DFT results

Formula  Symmetry  System  Method  Bulk modulus [GPa]
tetragonal ordered Sc0.5In0.25Al0.25N  P4/mmm  on the lattice of Sc2GaAlN4  PBEsol  277